Calculated properties

hybrid DFT (HSE06) gives an isolated sheet of MoTe2 (double layer, 180° relative rotation, Te facing a hollow of the other layer) a calculated band gap of 1.55 eV.
PBEsol+D3 predicts that an isolated sheet of BiSbSe3 (2L, parallel, top-layer Se over bottom-layer Sb) (remark: doubtful) has a conduction band minimum below the vacuum level of 5.07 eV.
DFT (LDA) gives an isolated sheet of WSe2 (double layer, 180° relative rotation, Se facing a hollow of the other layer) an adhesion energy between the two layers of 0.152 J m-2.
SCAN predicts that NbVN2 in P-6m2 has an average DOS within approximately ±0.4 eV of the Fermi level of 0.144 states/eV per atom.